Ba3Tb2O5Cl2 (I4/mmm), +1.2% biaxial strain in the (110) plane / r2SCAN meta-GGA / magnetic moment: 1.0 μB per atom